Simulation summary

Crystal	Space group	Case	Method	Remark	Result	experimental value
amorphous InGaZnO₄ cooled from the melt at 270 K/ps	-	Ga atom (bonded to 4 O; 3.64 Å from the defect) at an O vacancy holding one H (charge +1; as H on metal; the missing O was bonded to 2 In and 2 Zn; nearest metals Zn at 1.7 Å, Zn at 2.0 Å, In at 2.1 Å, In at 3.0 Å and In at 3.5 Å)	LAK on r²SCAN geometries	such values missed their lab check; a learned potential made the glass	C_Q(⁷¹Ga) 10.4 MHz	-
gas-phase dissociative ionization e⁻ + Hf(OMe)3(SMe) → Hf(OMe)3 + SMe⁺ + 2 e⁻	-	-	r²SCAN-D4//ωB97X-D3(BJ)	not checked against measurements	thermochemical threshold at 0 K 12.84 eV	-
gaseous InH2(NHMe2)	-	name: (dimethylamine)dihydridoindium	ωB97M-V//ωB97X-D3(BJ)	not checked against measurements	first adiabatic ionization energy 5.43 eV	-
hexagonal TaSi₂ (tantalum disilicide)	#181	(101̄2) face, outer planes as cut: Si2/Si/TaSi/Ta at depths of 0.0/0.5/0.9/1.3 Å	optB88-vdW//rev-vdW-DF2	not checked against measurements	E_vac − EF 4.94 eV	TaSi2 (P6222): work function = 4.71 eV (298 K)
FSG (SiOF) with 7 at.% F (modeled as Si₃₆F₈O₆₈)	-	one Xe atom	transition-state theory on PBE0-D3(BJ) on r²SCAN+rVV10 geometries	not checked against measurements; the glass is a bond-switching model; uncertain by an order of magnitude or more; a real film may be far more permeable	log10 P (P in mol m⁻¹ s⁻¹ Pa⁻¹, dilute gas, 25 °C, median of 5 cells) -39.6; log10 P (P in mol m⁻¹ s⁻¹ Pa⁻¹, dilute gas, 200 °C, median of 5 cells) -30.3; log10 P (P in mol m⁻¹ s⁻¹ Pa⁻¹, dilute gas, 400 °C, median of 5 cells) -25.5; log10 P (P in mol m⁻¹ s⁻¹ Pa⁻¹, dilute gas, 900 °C, median of 5 cells) -20.7	-
amorphous SiO₂ with 4.1 OH/nm²	-	gain peak (mostly the umbrella of CH3 bonded to Si) in the infrared difference spectrum (after less before, reacting groups only, field normal to the surface, 20 cm-1 line width) of the step O-H* + O-SiMe2(NMe2)* → (O)2SiMe2* + HNMe2 (earlier: SiMe2(NMe2)2 binds at O-H and loses NMe2 as HNMe2), 1.5 nm² cell	r²SCAN+rVV10	such values missed their lab check in r2SCAN+rVV10; one small patch, and a learned potential made the glass; the product may have lower forms	harmonic frequency 1281 cm^-1	-
bare ruthenium(0001)	-	reaction [C2F3O2]* + HfCp(NMe2)3 → NMe2* + [C2F3O2]Hf(C5H5)(NMe2)2* (HfCp(NMe2)3 = (cyclopentadienyl)tris(dimethylamido)hafnium) at a full inhibitor layer of CF3COOH (bound by CF3COOH → C2O2F3* + ½ H2; 6.3 per nm²), 1.57 nm² cell, gas at 10 Pa	transition-state theory on optB88-vdW//r²SCAN+rVV10	not checked against measurements; a surface atom is drawn up, over an unknown barrier; from a constrained structure, not a true saddle; its electronic state is in doubt; the adsorbed precursor is ionized, so this holds only at about one per cell; the final products' energy is unknown; with estimated vibrations	base-10 logarithm of the per-site net rate in s⁻¹ at 150 °C, assuming no competing reactions -91.0; base-10 logarithm of the per-site net rate in s⁻¹ at 250 °C, assuming no competing reactions -75.0; base-10 logarithm of the per-site net rate in s⁻¹ at 350 °C, assuming no competing reactions -64.0	-
monoclinic hafnium dioxide	-	Mo substitutional on Hf (Mo_Hf), charge -3, spin 1/2, about C1 symmetry, nucleus: Mo with 5 O at 2.04 to 2.27 Å and 1 Hf at 2.74 Å, part of the defect and with the most spin	HSE06	this charge is never the stable one	local spin population from Voronoi analysis 1.001 electrons; s-orbital spin population in the atom's PAW sphere 0.003 electrons; site-projected net spin of p character (PAW sphere) -0.003 electrons; d contribution to the site's PAW-sphere spin magnetisation 0.874 electrons	-